crystal, case, method, remark, "transition-state energy relative to that on the clean surface, both referenced to the gas phase [eV]"
the reaction Ru(PhEt)(chd)* → Ru(cyclo[CH2CHCHCHCHCH])(PhEt)* + H* on Ru(0001) precovered with 7.5 O per nm², "1.59 nm² cell, PhEt: ethylbenzene, chd: 1,3-cyclohexadiene", RPBE//rev-vdW-DF2, the top lies below the separated reactants or products, -0.20
H2* → 2 H* on (CH3)3CN-precovered Mo(110) (2.9 (CH3)3CN/nm²), slab area 1.75 × 10⁻¹⁴ cm² per cell, RPBE//rev-vdW-DF2, the clean surface's cell may differ in width, 0.12
reaction Rh(acac)(cod)* → Rh(cod)* + acac* on Rh(111) precovered with 0.6 acac per nm², "1.57 nm² cell, acac: acetylacetonate, cod: 1,5-cyclooctadiene", rev-vdW-DF2, this method missed its lab check on clean surfaces' barriers; DFT didn't follow the whole path; the clean surface's value is doubtful, 0.02